First-principles data

## Cd-doped Al9Ga27N36
VASP (PBE+U) results
log₁₀ of the hole capture coefficient Cp: -7.38 cm³/s
radiative Cn: 0.480 10⁻¹³ cm³/s